First-principles data

Cd2Ge2AsP3 [C2] / r²SCAN (remark: signs depend on the cell's orientation) / Pockels coefficient (r63): -2.58 pm/V / Pockels coefficient (r22): -0.17 pm/V
Mg2ZnO3 [Cc] / r²SCAN (remark: signs depend on the cell's orientation) / Pockels coefficient (r33): -1.90 pm/V / Pockels coefficient (r11): 1.43 pm/V / Pockels coefficient (r62): -1.40 pm/V / Pockels coefficient (r21): -1.39 pm/V / Pockels coefficient (r13): 1.05 pm/V / Pockels coefficient (r51): 0.99 pm/V
SrCa3Sn4O12 [Pm] / r²SCAN (remark: signs depend on the cell's orientation) / Pockels coefficient (r11): -0.21 pm/V / Pockels coefficient (r62): 0.20 pm/V / Pockels coefficient (r51): 0.17 pm/V / Pockels coefficient (r42): 0.15 pm/V / Pockels coefficient (r31): 0.10 pm/V / Pockels coefficient (r53): 0.08 pm/V
K2ZnSi2O6 [C2221] / r²SCAN (remark: signs depend on the cell's orientation) / Pockels coefficient (r63): 0.80 pm/V / Pockels coefficient (r41): 0.25 pm/V / Pockels coefficient (r52): 0.04 pm/V
BeAg₂SiSe₄ [I4̄] / r²SCAN (remark: signs depend on the cell's orientation) / Pockels coefficient (r41): -2.98 pm/V / Pockels coefficient (r63): -2.43 pm/V / Pockels coefficient (r13): -0.85 pm/V / Pockels coefficient (r51): -0.57 pm/V
VRhSn [F-43m] / r²SCAN (remark: signs depend on the cell's orientation) / Pockels coefficient (r41): -2.31 pm/V
GaMgAgSe₃ [Cm] / r²SCAN and r²SCAN+rVV10 (remark: signs depend on the cell's orientation) / Pockels coefficient (r11): 3.98 pm/V / Pockels coefficient (r31): -2.68 pm/V / Pockels coefficient (r53): -2.65 pm/V / Pockels coefficient (r33): -2.41 pm/V / Pockels coefficient (r51): -1.43 pm/V / Pockels coefficient (r62): 1.23 pm/V
ThNa₂F₆ [P321] / r²SCAN (remark: signs depend on the cell's orientation) / Pockels coefficient (r11): 0.84 pm/V / Pockels coefficient (r41): 0.15 pm/V